Calculated properties

tetragonal Ti2PdSi2 (100) surface (space group P4/mbm, No. 127), 9.3 Å slab by optB88-vdW (remark: doubtful: it includes the strain energy of another functional's geometry) → surface energy γ 2.14 J/m^2